Computed values

## bare cubic TaN(100), distorted, full inhibitor layer of trimethoxy(propyl)silane (bound by Si(nPr)(OMe)3 → SiC6H15O3* + ½ H2), 1.54 nm² cell, 1.3 molecules per nm²
r2SCAN+rVV10 results
remark: its electronic state is in doubt
mean d_Si-N at the adsorbate-surface interface: 1.78 Å
mean d_C-Ta at the adsorbate-surface interface: 2.36 Å
mean d_O-Ta at the adsorbate-surface interface: 2.18 Å
average Bader partial charge of the largest surface-bound fragment of a molecule: -0.50 e
inhibitor-induced change in the dipole moment of the cell, relative to the uninhibited surface, positive if its positive end points away from the surface: 0.74 e Å